Simulation summary

## gas-phase dissociative electron attachment e⁻ + Me2NNH2 → CH3NNH2⁻ + CH3, parent molecule: 1,1-dimethylhydrazine
B2GP-PLYP-D3(BJ)//ωB97X-D3(BJ) results
remark: not checked against measurements
thermochemical reaction threshold ΔE(0 K): 2.75 eV

## the gas-phase dissociative ionization e⁻ + InFBr → InBr⁺ + F + 2 e⁻
PBE0-D3(BJ)//ωB97X-D3(BJ) results
remark: not checked against measurements
thermochemical reaction threshold ΔE(0 K): 11.87 eV

## the gas-phase dissociative ionization e⁻ + La(iPrCp) → La + iPrCp⁺ (rearranged) + 2 e⁻
PBE0-D3(BJ)//ωB97X-D3(BJ) results
remark: not checked against measurements; a ground state's spin is unsure; an atom's spin-orbit lowering may be too small
thermochemical reaction threshold ΔE(0 K): 11.02 eV

## gas-phase DEA pathway of CH3OO with O2⁻ as the ionic fragment and CH3 as the neutral fragment, parent molecule: methylperoxyl radical
B2GP-PLYP-D3(BJ)//ωB97X-D3(BJ) results
remark: not checked against measurements
thermochemical reaction threshold ΔE(0 K): 0.81 eV